| Compound | Symmetry | Case | Method | Remark | Result |
|---|---|---|---|---|---|
| monoclinic ordered Zn$_{0.3}$Cd$_{0.1}$Hg$_{0.6}$S$_{0.2}$Te$_{0.8}$ | Cm | - | DFT-HSE06 | doubtful: it includes the strain energy of another functional's geometry | alloy formation enthalpy from the R3m parent compounds Cd$_{2}$Hg$_{3}$STe$_{4}$ and Zn$_{2}$Hg$_{3}$STe$_{4}$ -11.98 meV/atom |
| triclinic ordered In$_{0.125}$Ga$_{0.75}$Al$_{0.125}$P | P1 | - | DFT-r2SCAN | - | cell parameter a 3.878 Å; b-axis lattice constant 6.840 Å; c-axis length 13.46 Å |
| orthorhombic TiVGe(001) slab | Pnma | film 16.0 angstroms in thickness | DFT-r2SCAN | - | γ$_{surf}$ 2.48 J/m2 |
| tetragonal Li$_{3}$Hg$_{2}$In$_{3}$S$_{8}$ | P$\bar{4}$ | - | DFT-r2SCAN | - | electron band mass 0.23 m_0 |
| rhombohedral Ti$_{6}$NbMoC$_{4}$ | R3m | $\mathrm{Pb_{Ti}}$ defect (site 1 of 2), 1 out of 12 | r²SCAN+SOC | doubtful: it includes the strain energy of another functional's geometry | substitutional energy 3.53 eV |
| monoclinic BaCaCuO$_{3}$(100) slab | C2/m | film 18.6 angstroms in thickness | BEEF-vdW | doubtful: it includes the strain energy of another functional's geometry | γ$_{surf}$ 0.53 J/m2 |
| tetragonal Pd$_{5}$HgSe | P4/mmm | $\mathrm{Pd_{i}}^{×}$ defect, 28-atom simulation cell, with respect to the elemental phases | DFT-PBEsol | - | formation enthalpy 1.31 eV |
| monoclinic In$_{3}$AsS$_{3}$ | Cm | - | DFT-PBEsol | - | isotropic shear modulus μ (Hill approximation) 12.90 GPa; polycrystalline Young's modulus (Hill) 33.26 GPa; polycrystalline Poisson's ratio ν (Hill average) 0.289; aggregate compressional wave velocity V$_{P}$ 3.127 km s⁻¹; polycrystalline transverse sound velocity 1.704 km s⁻¹ |
| Ir6Zn5Ge | Cmmm | neutral Ge-on-Zn antisite (site 3 of 3), 36-atom cell | DFT-r2SCAN | - | DOS within ~0.4 eV of E$_{F}$ 0.299 states/eV per atom |
| Ti8Sn | I4/mmm | neutral Ti vacancy (next to 2 Sn and 10 Ti), 27-atom cell | DFT-PBEsol | - | DOS within ~0.4 eV of E$_{F}$ 1.294 states/eV per atom |
| cubic ordered Ba$_{0.5}$Sr$_{0.25}$Ca$_{0.25}$ | F$\bar{4}$3m | $\mathrm{Cd_{Ca}}$ defect, 1 out of 8 | PET-OMat-S (machine-learned potential) | - | substitutional energy -0.08 eV |
| trigonal Sc$_{3}$NiGa$_{2}$Al$_{3}$ | P31m | $\mathrm{Hg_{Ga}}$ defect, 1 out of 6 | BLYP | doubtful: it includes the strain energy of another functional's geometry | substitutional energy 0.33 eV |
| Hf3C2Si | P63/mmc | Ge substituting for Si, 12.5% Ge | DFT-r2SCAN | - | DOS within ~0.4 eV of E$_{F}$ 0.261 states/eV per atom |
| Mn6FeCo3Ge6 | P312 | - | MACE-MPA-0 (machine-learned potential) | - | formation energy from the elements -0.16 eV/atom |
| trigonal CrMoCN | P$\bar{3}$m1 | $\mathrm{v_{Mo}}^{×}$ defect (next to 6 C), 32-atom simulation cell, with respect to the elemental phases | mBEEF | doubtful: it includes the strain energy of another functional's geometry | formation enthalpy 3.82 eV |
| tetragonal Sc$_{2}$Rh$_{4}$Pt$_{2}$B | I4/mmm | $\mathrm{Pt_{Rh}}^{×}$ defect, simulation box of 36 atoms | DFT-r2SCAN | - | DOS within ~0.4 eV of E$_{F}$ 0.607 states/eV per atom |
| tetragonal Rb$_{2}$NaScBr$_{6}$ | I4/m | $\mathrm{v_{Br}}^{×}$ defect (4-fold site), simulation box of 30 atoms | DFT-r2SCAN | - | average outward displacement of the defect's nearest neighbors 0.210 Å; maximum host-atom displacement 0.567 Å |
| Mg10LaPd2 | Fmmm | Ba substituting for La, 1 in 4 | BEEF-vdW | - | DOS within ~0.4 eV of E$_{F}$ 0.527 states/eV per atom |
| NbWMo2C2 | P21 | (001) surface, 18.2 Å film | SOGGA | - | WF 3.87 eV |
| tetragonal Ca$_{2}$Ir$_{3}$AuGe$_{4}$ | P$\bar{4}$m2 | $\mathrm{Xe_{i}}^{×}$ defect, 30-atom simulation cell, with respect to the elemental phases | r²SCAN+SOC | doubtful: it includes the strain energy of another functional's geometry | formation enthalpy 7.48 eV |
| tetragonal SrLa$_{2}$InN | P4/mmm | $\mathrm{La_{Sr}}^{×}$ defect, simulation box of 30 atoms | DFT-r2SCAN | - | DOS within ~0.4 eV of E$_{F}$ 0.477 states/eV per atom |
| Y2PtAl | P4/mmm | (110) surface, 5.0 Å film | DFT-PBEsol | - | γ$_{surf}$ 1.28 J/m2 |
| tetragonal MnCo$_{4}$Ni$_{4}$(100) slab | I4/mmm | film 11.1 angstroms in thickness | HSE12 | - | computed E$_{g}$ 0.00 eV |
| orthorhombic PdPt$_{3}$Ge$_{2}$ | Pmc2$_{1}$ | - | DFT-PBEsol | - | wavenumber of the lowest-lying optical phonon at the Brillouin zone centre (negative if imaginary) 47.96 1/cm |
| trigonal Ba$_{3}$FeSn$_{2}$O$_{9}$ | P$\bar{3}$m1 | $\mathrm{Ca_{Ba}}$ defect (site 2 of 2), 1 out of 9 | r²SCAN+rVV10 | - | DOS within ~0.4 eV of E$_{F}$ 0.098 states/eV per atom; spin polarization near the Fermi level 93.54 %; net spin magnetic moment per cell 12 μ_B; largest local magnetic moment (spin contribution) 3.445 μ_B |
| tetragonal YFeGe | I4/mmm | - | SevenNet-l3i5 (machine-learned potential) | - | formation energy from the elements -0.59 eV/atom |
| SnGe5 | P63mc | - | HISS | - | computed HOMO-LUMO gap 0.023 eV |
| cubic Ba$_{2}$RuFeO$_{6}$ | Fm$\bar{3}$m | $\mathrm{Os_{Fe}}$ defect, 1 out of 4 | DFT-PBEsol | not the ground state | largest local magnetic moment (spin contribution) 3.509 μ_B |
| tetragonal MgSnP(100) slab | P4/nmm | film 8.8 angstroms in thickness | r²SCAN+SOC | - | WF 3.60 eV |
| triclinic KB$_{2}$PO$_{6}$ | P$\bar{1}$ | - | DFT-HSE06 | - | cell parameter a 4.542 Å; b-axis lattice constant 4.542 Å; c-axis length 6.539 Å; ρ$_{calc}$ 2.912 g cm⁻³; average nearest-neighbor distance 1.542 Å; average distance d$_{avg}$ from P to the 6 nearest atoms 1.697 Å |
| Ni6In2BiSb | P-6m2 | - | HSE12s | - | DOS within ~0.4 eV of E$_{F}$ 0.384 states/eV per atom |
| rhombohedral Ba$_{6}$Os$_{2}$N$_{6}$O | R$\bar{3}$ | - | r²SCAN+D3(BJ) | - | formation energy from the elements -1.02 eV/atom |